[DFT-PBEsol] ScAlPb4Nb2O12 (space group Amm2, #38) (remark: doubtful: it includes the strain energy of another functional's geometry): ΔH_mix relative to ScPb2NbO6 (Pmm2) and AlPb2NbO6 (Pmm2) = -10.38 meV per atom